Relaxed structures from a DFT study of the reaction O-AlMeCl* + OH → O-AlCl(CH2)* + H2O (hydrogen abstraction by a radical; following O-H* + AlMe2Cl → O-AlMeCl* + CH4; the grafted Al is bonded to one O and one OH of the surface) on α-cristobalite SiO2(101) with 4.9 single silanols per nm²

They can include metastable forms, forms that only their symmetry keeps from distorting, and reference structures, such as a clean host or a free molecule. Many lattices were held, and may come from another functional. Learned potentials proposed many of the starting structures, and made any amorphous part.

A slab (1 Al, 1 C, 1 Cl, 19 H, 65 O and 32 Si atoms, net moment 1 μB), relaxed in r2SCAN+rVV10 with the first 40 atoms held:
119
Lattice="12.8567 0 0 -2.0524 12.6918 0 0 0 25" pbc="T T F"
H 7.08 2.814 6
H 3.353 5.987 6
H -0.375 9.16 6
H 8.755 12.333 6
H 1.73 0.184 6.474
H 10.859 3.357 6.474
H 7.132 6.53 6.474
H 3.405 9.703 6.474
O 5.86 1.102 7.332
O 2.133 4.275 7.332
O 11.262 7.448 7.332
O 7.535 10.621 7.332
Si 6.589 2.542 7.355
Si 2.862 5.715 7.355
Si -0.866 8.888 7.355
Si 8.264 12.061 7.355
Si 2.254 0.294 7.843
O 9.266 0.518 7.774
Si 11.383 3.467 7.843
O 5.539 3.691 7.774
Si 7.656 6.64 7.843
O 1.812 6.864 7.774
Si 3.929 9.813 7.843
O 10.942 10.037 7.774
O 0 2.816 7.898
O 9.129 5.989 7.898
O 5.402 9.162 7.898
O 1.675 12.335 7.898
Si 5.232 0.017 8.345
O 2.383 1.84 8.29
Si 1.505 3.19 8.345
O 11.512 5.013 8.29
Si 10.634 6.363 8.345
O 7.785 8.186 8.29
Si 6.907 9.536 8.345
O 4.058 11.358 8.29
O 7.806 2.577 8.414
O 4.078 5.75 8.414
O 0.351 8.923 8.414
O 9.48 12.096 8.414
Si 9.105 1.718 8.858
O 10.408 2.674 8.868
Si 5.379 4.894 8.853
O 6.681 5.849 8.866
Si 1.65 8.064 8.851
O 2.953 9.021 8.865
Si 10.784 11.237 8.858
O -0.776 12.199 8.864
O 5.211 0.674 9.82
O 1.513 3.841 9.817
O 10.651 7.005 9.824
O 6.942 10.192 9.816
O 1.459 7.46 10.337
O 8.911 1.152 10.365
O 5.19 4.333 10.356
O 10.624 10.658 10.36
O 0.027 2.2 11.236
Si 0.817 3.616 11.249
O 9.184 5.351 11.243
O 5.438 8.544 11.197
Si 6.245 9.947 11.242
Si 4.526 0.467 11.268
Si 9.966 6.773 11.26
O 1.678 11.754 11.272
O 3.551 1.702 11.624
O -0.201 4.833 11.562
O 8.946 7.986 11.576
O 5.225 11.162 11.555
Si 9.369 1.362 11.908
Si 5.646 4.573 11.893
Si 1.916 7.717 11.87
Si 11.075 10.887 11.906
O 3.39 7.112 12.148
O 10.841 0.771 12.178
O 7.11 3.957 12.168
O 5.781 6.145 12.248
O 2.039 9.287 12.183
O -0.319 10.297 12.227
O 9.463 2.927 12.291
O -1.697 12.463 12.251
O 5.73 0.488 12.358
Si 12.395 1.152 12.384
O 1.966 3.66 12.382
Si 8.66 4.324 12.392
O 11.117 6.808 12.399
Si 4.933 7.513 12.35
O 7.388 9.963 12.388
Si 1.248 10.682 12.431
Si -0.411 5.942 12.729
Si 8.722 9.105 12.73
Si 4.97 12.289 12.682
O 8.315 0.547 12.847
Si 3.301 2.831 12.769
O 4.574 3.828 12.844
O 0.859 6.94 12.823
O 9.987 10.106 12.826
O -0.205 1.84 13.84
O 8.908 5.026 13.845
O 5.183 8.24 13.795
O 1.649 11.277 13.848
O -0.75 5.201 14.141
H 6.09 8.181 14.134
O 8.373 8.368 14.143
O 4.545 11.463 14.068
H 0.709 1.797 14.163
O 2.924 2.183 14.204
H 9.82 4.982 14.17
H 4.922 10.573 14.174
H -0.356 4.333 14.292
H 8.718 7.475 14.271
H 3.622 1.737 14.718
Al 2.738 11.456 15.182
H 3.666 8.966 15.739
Cl 5.258 0.823 15.796
C 3.389 9.924 16.182
O 1.097 11.659 16.451
H 0.871 10.817 16.866
H 1.298 12.286 17.158
H 3.547 9.913 17.262

A slab (1 Al, 1 C, 1 Cl, 17 H, 64 O and 32 Si atoms, net moment 1 μB), relaxed in r2SCAN+rVV10 with the first 40 atoms held:
116
Lattice="12.8567 0 0 -2.0524 12.6918 0 0 0 25" pbc="T T F"
H 7.08 2.814 6
H 3.353 5.987 6
H -0.375 9.16 6
H 8.755 12.333 6
H 1.73 0.184 6.474
H 10.859 3.357 6.474
H 7.132 6.53 6.474
H 3.405 9.703 6.474
O 5.86 1.102 7.332
O 2.133 4.275 7.332
O 11.262 7.448 7.332
O 7.535 10.621 7.332
Si 6.589 2.542 7.355
Si 2.862 5.715 7.355
Si -0.866 8.888 7.355
Si 8.264 12.061 7.355
Si 2.254 0.294 7.843
O 9.266 0.518 7.774
Si 11.383 3.467 7.843
O 5.539 3.691 7.774
Si 7.656 6.64 7.843
O 1.812 6.864 7.774
Si 3.929 9.813 7.843
O 10.942 10.037 7.774
O 0 2.816 7.898
O 9.129 5.989 7.898
O 5.402 9.162 7.898
O 1.675 12.335 7.898
Si 5.232 0.017 8.345
O 2.383 1.84 8.29
Si 1.505 3.19 8.345
O 11.512 5.013 8.29
Si 10.634 6.363 8.345
O 7.785 8.186 8.29
Si 6.907 9.536 8.345
O 4.058 11.358 8.29
O 7.806 2.577 8.414
O 4.078 5.75 8.414
O 0.351 8.923 8.414
O 9.48 12.096 8.414
Si 9.106 1.719 8.857
O 10.408 2.674 8.868
Si 5.378 4.895 8.857
O 6.682 5.849 8.865
Si 1.65 8.064 8.851
O 2.953 9.021 8.865
Si 10.782 11.237 8.857
O -0.776 12.198 8.864
O 5.218 0.664 9.827
O 1.511 3.842 9.816
O 10.644 7.004 9.825
O 6.957 10.191 9.814
O 1.455 7.461 10.336
O 8.912 1.149 10.364
O 5.189 4.354 10.369
O 10.61 10.655 10.356
O 0.03 2.204 11.242
O 5.445 8.527 11.174
Si 6.252 9.929 11.229
Si 4.519 0.456 11.268
Si 0.819 3.62 11.252
O 9.185 5.349 11.252
Si 9.964 6.772 11.264
O 1.657 11.751 11.26
O 5.22 11.142 11.526
O 3.563 1.701 11.629
O -0.197 4.838 11.565
O 8.941 7.984 11.585
Si 9.374 1.36 11.906
Si 5.64 4.582 11.911
Si 1.909 7.722 11.869
Si 11.06 10.885 11.9
O 3.386 7.125 12.144
O 10.845 0.772 12.18
O 7.106 3.968 12.178
O 2.032 9.295 12.177
O -0.337 10.282 12.211
O -1.695 12.46 12.24
O 9.449 2.921 12.296
O 5.767 6.151 12.292
O 5.72 0.442 12.372
Si 12.401 1.152 12.389
O 1.975 3.666 12.376
Si 8.658 4.325 12.404
O 11.117 6.812 12.399
Si 4.927 7.526 12.351
O 7.377 9.959 12.388
Si 1.221 10.679 12.42
Si 4.983 12.268 12.648
Si -0.413 5.946 12.734
Si 8.714 9.104 12.737
O 8.318 0.527 12.835
Si 3.299 2.825 12.777
O 0.857 6.945 12.825
O 9.973 10.113 12.825
O 4.574 3.821 12.855
O -0.196 1.828 13.846
O 5.171 8.317 13.767
O 1.618 11.284 13.838
O 8.912 5.018 13.856
O 4.583 11.384 14.035
O -0.759 5.211 14.145
H 4.942 10.472 14.066
H 0.717 1.789 14.174
O 2.895 2.169 14.196
H 9.822 4.972 14.187
H 6.052 8.203 14.157
O 8.353 8.383 14.152
H -0.333 4.367 14.334
H 8.746 7.52 14.331
H 3.546 1.661 14.715
Al 2.89 11.366 15.005
Cl 5.043 0.635 15.877
H 2.477 8.984 16.158
C 3.128 9.858 16.162
H 3.907 9.77 16.92
